Computed values

Crystal & Case & Theory & Remark & Result \\
\hline
Si(111) with a single fluorine atom chemisorbed on each first-layer silicon atom & etch step (*Si)3SiF + H2O(g) → (*Si)2SiF(OH) + *SiH (H2O breaking the Si-Si back bond), lateral cell size: 1.15 nm² & r²SCAN+rVV10 & - & difference in outward supercell dipole between the transition state and the starting surface (TS minus surface) 0.36 e Å; Hirshfeld charge at the saddle point on the O atom taking part in the reaction -0.15 e; Hirshfeld charge at the saddle point on the H atom taking part in the reaction 0.04 e; out-of-plane dipole change per cell with the reaction products still adsorbed (relative to the surface before reaction, positive outwards) 0.26 e Å \\
SiO$_2$(101) surface in the α-cristobalite phase with a silanol number of 4.9 OH/nm² (single silanols) & etch step (*O)SiF3 + CH3F(g) → *OCH3 + SiF4(g) (CH3F breaking the last Si-O back bond; once the site has reacted with 2 HF), lateral cell size: 1.63 nm² & r²SCAN+rVV10 & the saddle covers only a later part of the step & difference in outward supercell dipole between the transition state and the starting surface (TS minus surface) -0.27 e Å \\